Simulation summary

Crystal, Symmetry, Case, Theory, Remark, Pair binding energy (positive when binding is favorable) [eV]
Ru, "P6_3/mmc, #194", "B_i-O_i defect pair, 96-site cell, pair separation 4.14 Å, no common host neighbours, B with 6 and O with 4 Ru neighbours", DFT-r2SCAN, not checked against measurements; may not be converged with the cell's size, 0.048
Cu, "Fm-3m, #225", "Si_Cu–Ti_Cu defect pair, 108-site supercell, pair separation 3.57 Å, lattice-site separation 3.57 Å, 4 common host neighbors", RPBE on rescaled r²SCAN geometries, the same calculation in r2SCAN missed its lab check on indium's pairs in Cu and Ag, 0.000
Mo, Im-3m, "F-S pair (F off-centre on a vacant Mo site and S on Mo's site), 108-site supercell, 5.00 Å apart, on lattice sites 4.46 Å apart, sharing no host neighbours, F beside 5 Mo", DFT-r2SCAN, this method missed its lab check on indium's pairs in Cu and Ag; may include binding to the vacancy beside F, -0.008